Crystal; Symmetry; Case; Functional; Quadrupole coupling eQVzz/h of ⁶⁹Ga [MHz]; Net spin on the atom (in its Voronoi cell) [electrons]
wurtzite GaN; P63mc, no. 186; complex of a Ca-for-Ga substitution and a Fe-for-Ga substitution, charge -1, spin 5/2, about Cs symmetry, nucleus: Ga with 4 N at 1.95 to 1.96 Å, 3.16 Å from the atom with the most spin; r2SCAN on HSE06 geometries; 1.51; 0.009
monoclinic Ga2O3; -; complex of a Fe-for-Ga substitution and a Ge-for-Ga substitution, charge +1, spin 5/2, on the Ga site with 4 O at a mean 1.84 Å and the Ga site with 6 O at a mean 2.00 Å, about C1 symmetry, nucleus: Ga with 4 O at 1.83 to 1.86 Å, 3.28 Å from the atom with the most spin; DD-PBE0 on HSE06 geometries; 14.0; 0.006